Computed values

the reaction SiH2I2* → SiHI2* + H* on Si-terminated Mo3Si(110) precovered with 8.9 Si per nm² (1.35 nm² cell) was studied in r²SCAN+rVV10//rev-vdW-DF2 (remark: the same calculation in rev-vdW-DF2 missed its lab check on clean surfaces' barriers; DFT didn't follow the whole path; it binds differently on the clean surface), where its transition-state destabilisation relative to the clean surface, both energies referenced to the gas (positive = less stable) equals 1.37 eV.
Within RPBE//rev-vdW-DF2, the reaction Ru(Me-amd)2(CO)2* → Ru(Me-amd)2(CO)* + CO* on Al-terminated RuAl(100) precovered with 1.9 Me-amd per nm² (1.61 nm² cell, Me-amd: N,N'-dimethylacetamidinate) (remark: DFT didn't follow the whole path) is found to have a transition-state destabilisation relative to the clean surface, both energies referenced to the gas (positive = less stable) of 1.70 eV.
Within RPBE//rev-vdW-DF2, the bond-breaking step Ru(CH2CHCHCH2)(CO)3* → Ru(CH2CHCHCH)(CO)3* + hydrogen adatom on ruthenium (0001) with a preadsorbed NH density of 7.5 nm⁻² (supercell area of 1.59 nm²) (remark: the layer has a lower arrangement that the search missed; it binds differently on the clean surface) is found to have a transition-state destabilisation relative to the clean surface, both energies referenced to the gas (positive = less stable) of 2.25 eV.
the reaction SiH3CH3* → CH3* + SiH3* on Ni-terminated δ-Ni2Si(100) (axes b < a < c) precovered with 7.6 CH3 per nm² (1.05 nm² cell) was studied in r²SCAN+rVV10//rev-vdW-DF2 (remark: the same calculation in rev-vdW-DF2 missed its lab check on clean surfaces' barriers; the layer rearranges into a higher form than its reference, and a lower one may exist; the search may have missed a lower arrangement of the layer; only an estimate, as no saddle converged; it binds differently on the clean surface; the clean surface's value is doubtful), where its transition-state destabilisation relative to the clean surface, both energies referenced to the gas (positive = less stable) equals 3.18 eV.
Within rev-vdW-DF2, the reaction Ni(dmap)2* → Ni(CH3N(CH3)CHCH(CH3)O)(dmap)* + H* on Ni/Si-terminated NiSi(111) precovered with 7.8 Ni per nm² (1.54 nm² cell, dmap: 1-dimethylamino-2-propoxide) (remark: this method missed its lab check on clean surfaces' barriers; the clean surface was searched harder than the layer; it binds differently on the clean surface) is found to have a transition-state destabilisation relative to the clean surface, both energies referenced to the gas (positive = less stable) of 0.90 eV.
Within rev-vdW-DF2, the reaction Rh(MeCp)(chd)* + O* → Rh(cyclo[CH2CHCHCHCHCH])(MeCp)* + OH* on Rh(111) precovered with 7.6 O per nm² (1.57 nm² cell, chd: 1,3-cyclohexadiene) (remark: this method missed its lab check on clean surfaces' barriers; the layer has a lower arrangement that the search missed; the layer rearranges into a higher form than its reference, and a lower one may exist; the search may have missed a lower arrangement of the layer; it binds differently on the clean surface; the clean surface's cell may differ in width) is found to have a transition-state destabilisation relative to the clean surface, both energies referenced to the gas (positive = less stable) of 0.40 eV.
the reaction Si3H8* + F* → SiH3SiH2SiH2* + HF* on Si-terminated MnP-type RhSi(011) (axes b < a < c) precovered with 10.1 F per nm² (1.58 nm² cell) was studied in rev-vdW-DF2 (remark: this method missed its lab check on clean surfaces' barriers; the layer has a lower arrangement that the search missed; the surface itself rearranges; the layer rearranges into a lower form than its reference; may include a further rebuilding of the surface; only an estimate, as no saddle converged; it binds differently on the clean surface; the clean surface's value is doubtful), where its transition-state destabilisation relative to the clean surface, both energies referenced to the gas (positive = less stable) equals 1.78 eV.
the reaction Mo(acac)3* → Mo(CH3C(O)CC(CH3)O)(acac)2* + H* on Mo(110) precovered with 24.0 B per nm² (1.75 nm² cell, acac: acetylacetonate) was studied in rev-vdW-DF2 (remark: this method missed its lab check on clean surfaces' barriers; the search may have missed a lower arrangement of the layer; the clean surface was searched harder than the layer; it binds differently on the clean surface), where its transition-state destabilisation relative to the clean surface, both energies referenced to the gas (positive = less stable) equals 4.83 eV.